{"compound": "clean (100)-oriented TiN surface", "system": "reaction [C8H17S]* + Ru(tmm)(CO)3 → [C8H17S]Ru(tmm)(CO)2* + CO (Ru(tmm)(CO)3 = tricarbonyl(trimethylenemethane)ruthenium) at a full inhibitor layer of 1-octanethiol (bound by OctSH → C8H17S* + ½ H2; 5.6 per nm²), less one molecule per cell,, 1.78 nm² cell", "method": "rev-vdW-DF2//r2SCAN+rVV10", "remark": "not checked against measurements; from a constrained structure, not a true saddle; the reference layer relaxed to a lower form", "ΔE‡ relative to the separated reactants [eV]": 3.10}
{"compound": "amorphous HfO2 bearing 6.7 fluorine atoms per square nanometer", "system": "reaction [C6H7N]* + HfCl4 → [C6H7N]·HfCl4 at a full inhibitor layer of aniline (bound by aniline → aniline*; 3.3 per nm²), less one molecule per cell,, 1.19 nm² cell", "method": "HSE06-D3(BJ)//r2SCAN+rVV10", "remark": "not checked against measurements; one patch of a glass that a learned potential made; the slab has a lower form", "ΔE‡ relative to the separated reactants [eV]": -0.36, "ETS − EIS, with the adsorbed state as initial state (IS) [eV]": 1.29, "adsorbed-product state energy with respect to the isolated reactants [eV]": -0.86, "ΔE_rxn (separated reactants → separated products) [eV]": 0.67}
{"compound": "clean W(110) surface", "system": "reaction [C4H9S]* + WCl5 → Cl* + [C4H9S]WCl4 at a full inhibitor layer of butanethiol (bound by BuSH → C4H9S* + ½ H2; 6.1 per nm²), 1.48 nm² cell", "method": "r2SCAN+rVV10", "remark": "not checked against measurements; a higher saddle may lie on the way; an inhibitor lifts off the surface, over an unknown barrier; includes a rearrangement of the surface; the top may be a constrained point on the way into the layer", "ΔE‡ relative to the separated reactants [eV]": 1.34}
{"compound": "bare Ru(0001)", "system": "reaction Ru(tmm)(CO)3 → C7H5O3Ru* + H* (by C-H scission; Ru(tmm)(CO)3 = tricarbonyl(trimethylenemethane)ruthenium) at a full inhibitor layer of 1-octanethiol (bound by OctSH → C8H17S* + ½ H2; 5.7 per nm²), less one molecule per cell,, 1.57 nm² cell", "method": "r2SCAN+rVV10", "remark": "not checked against measurements; a higher saddle may lie on the way; the inhibitors move aside, over an unknown barrier; the reference layer relaxed to a lower form; the top may be a constrained point on the way into the layer", "ΔE‡ relative to the separated reactants [eV]": 1.09, "change in transition-state energy due to the inhibitor (inhibited − uninhibited, most favorable site on each) [eV]": 4.72}
{"compound": "clean Cu(111) surface", "system": "reaction HfCp2Me2 → HfC11H13* + CH3* (HfCp2Me2 = bis(cyclopentadienyl)dimethylhafnium) at a full inhibitor layer of acetylacetone (enol) (bound by Hacac → C5H7O2* + ½ H2; 2.7 per nm²), less one molecule per cell,, 1.48 nm² cell", "method": "r2SCAN+rVV10", "remark": "not checked against measurements; a lower path may exist; from a constrained structure, not a true saddle; the inhibitors move aside, over an unknown barrier", "ΔE‡ relative to the separated reactants [eV]": -0.05, "ETS − EIS, with the adsorbed state as initial state (IS) [eV]": 0.98, "change in transition-state energy due to the inhibitor (inhibited − uninhibited, most favorable site on each) [eV]": 0.28}
{"compound": "amorphous SiO2 with 4.1 OH per nm²", "system": "reaction O-H* + CoCp(CO)2 → O-Co(CO)2* + CpH (CoCp(CO)2 = dicarbonyl(cyclopentadienyl)cobalt) at a full inhibitor layer of bis(dimethylamino)dimethylsilane (bound by SiMe2(NMe2)2 + H* → SiC4H12N* + C2H7N; 2.1 per nm²), 1.45 nm² cell", "method": "HSE06-D3(BJ)//r2SCAN+rVV10", "remark": "not checked against measurements; one patch of a glass that a learned potential made; the slab has a lower form", "ΔE‡ relative to the separated reactants [eV]": 1.83, "ETS − EIS, with the adsorbed state as initial state (IS) [eV]": 2.49, "change in transition-state energy due to the inhibitor (inhibited − uninhibited, most favorable site on each) [eV]": 0.78, "adsorbed-product state energy with respect to the isolated reactants [eV]": 1.10, "ΔE_rxn (separated reactants → separated products) [eV]": 1.75}